DFT results

Task: estimate the DFT-LDA result for rhombohedral Cu3 Ge1 Mg2 in R3̄m.
Answer: heat of formation -0.21 eV per atom

Task: estimate the hybrid DFT (HSE06) result for cubic Ag1 Ba1 Sr1 Zn1 in F4̄3m.
Answer: cell volume per atom 33.2 A^3/atom

Task: estimate the HISS result for monoclinic As6 Pb1 Sn5 in Cm.
Answer: calculated minimum direct band gap 0.422 eV

Q: What does PET-MAD-S 1.6 (machine-learned potential) give for monoclinic I1 Pt1 Sr2 in P2₁/m?
A: The heat of formation is -1.33 eV per atom.

Task: estimate the BLYP result for cubic C1 Mg1 Ti3 in Pm3̄m (remark: doubtful: it includes the strain energy of another functional's geometry).
Answer: heat of formation -0.41 eV per atom

Task: estimate the TASK result for tetragonal As4 Be1 Cd1 Si2 in I4̄ (-2.25% strain along the [001] axis, no transverse cell relaxation).
Answer: calculated minimum direct band gap 1.970 eV

Q: What does DFT-LDA give for TiNbMo4 in F-43m?
A: The DOS within ~0.2 eV of E_F is 0.882 states/eV per atom.

Q: What does DFT (r2SCAN) give for rhombohedral O6 Sb1 Sc1 Zn2 in R3 (+3.6% strain along the [0001] axis, no transverse cell relaxation) (remark: without LO-TO splitting)?
A: The highest Γ-point phonon frequency is 689 1/cm.